Simulation summary

Formula & System & Theory & Remark & Result \\
\hline
interstitial O near the interface of Al2O3 on cation-terminated In0.5Ga0.5As(001) & 0.7 Å into the In0.5Ga0.5As from interface 2, the lower cation-terminated (001) face of In0.5Ga0.5As against Al2O3, bonded to 1 Al + 1 Ga + 1 In at charge 0, bonded to 1 Al + 1 Ga at charge -2 & HSE06 hybrid DFT & one site in one model; one charge is only metastable; the defect moves or rebonds away from this site; this method missed its lab check & defect transition level above the valence band of In0.5Ga0.5As for charge -1 → 0, without lattice relaxation after the transition 0.78 eV; structural relaxation energy after vertical charging, q = -1 to q = 0 0.48 eV; ΔQ between the relaxed geometries of charge states 0 and -1 6.0 amu^½ Å \\
As vacancy near the pseudomorphic In0.5Al0.5As/In0.5Ga0.5As(001) interface & 3.7 Å into the In0.5Ga0.5As from interface 1, at a site bonded to 2 Ga + 2 In & HSE06 hybrid DFT & one site in one model; one charge is only metastable; this method missed its lab check & defect transition level above the valence band of In0.5Ga0.5As for charge +1 → 0, without lattice relaxation after the transition 1.20 eV; structural relaxation energy after vertical charging, q = +1 to q = 0 0.42 eV; defect transition level above the valence band of In0.5Ga0.5As for charge 0 → +1, without lattice relaxation after the transition 0.37 eV; structural relaxation energy after vertical charging, q = 0 to q = +1 0.41 eV; ΔQ between the relaxed geometries of charge states +1 and 0 5.9 amu^½ Å \\
As vacancy near the pseudomorphic In0.5Ga0.5As/InP(001) interface & 3.7 Å into the In0.5Ga0.5As from interface 1, at a site bonded to 2 Ga + 2 In & HSE06 hybrid DFT & one site in one model; one charge is only metastable; not converged with the cell's size; this method missed its lab check; includes rebonding & defect transition level above the valence band of In0.5Ga0.5As for charge -2 → -1, without lattice relaxation after the transition 0.65 eV; structural relaxation energy after vertical charging, q = -2 to q = -1 0.53 eV; ΔQ between the relaxed geometries of charge states -1 and -2 8.8 amu^½ Å \\